Calculated properties

crystal & symmetry & system & theory & minimum interatomic distance [Å] \\
\hline
InGa$_4$As$_4$Sb & Cm, no. 8 & - & DFT-HSE06 & 2.454 \\
Ca2NbN3 & C2/c & - & DFT-HSE06 & 1.912 \\
Cs2Cd2SnTe4 & C2/m & - & DFT-HSE06 & 2.768 \\
TiWO$_3$ & C2/m, no. 12 & - & DFT-r2SCAN & 1.942 \\
V$_2$Ti$_2$O$_7$ & C2/m, no. 12 & - & DFT-r2SCAN & 1.771 \\
ScBN$_2$ & C2/m, no. 12 & - & DFT-r2SCAN & 1.412 \\
YSc$_4$N$_5$ & C2/m, no. 12 & - & DFT-r2SCAN & 2.202 \\
Hf3BSe3 & P21/m & - & DFT-r2SCAN & 2.358 \\
Ca$_2$Ir$_2$GaAl & C2/c, no. 15 & - & DFT-r2SCAN & 2.487 \\
La2PdNiCu & P21/m & - & DFT-PBEsol & 2.537 \\
Pd$_5$Au & C2/m, no. 12 & - & DFT-r2SCAN & 2.773 \\
CuHgO$_2$ & C2/m, no. 12 & - & DFT-PBEsol & 1.913 \\
Au$_2$Ag$_3$Zn$_6$ & C2/m, no. 12 & - & DFT-r2SCAN & 2.546 \\
(100) AgCu$_2$Al$_4$ surface & I4mm, no. 107 & 4.1 Å film & DFT-PBEsol & 2.362 \\
NiVO$_4$ & C2/m, no. 12 & - & DFT-PBEsol & 1.642 \\
SrY$_4$Se$_5$ & C2/m, no. 12 & - & DFT-r2SCAN & 2.807 \\